{"compound": "Co4 Ga1 Mn3", "space_group": "I4/mmm, no. 139", "method": "r2SCAN meta-GGA", "average energy of a set of vacancies [eV]": 1.59}
{"compound": "Bi2 Hf1 Mg1 O6", "space_group": "R3, no. 146", "method": "r2SCAN meta-GGA", "ρ [g/cm^3]": 8.78, "energy of cohesion [eV atom⁻¹]": 5.31}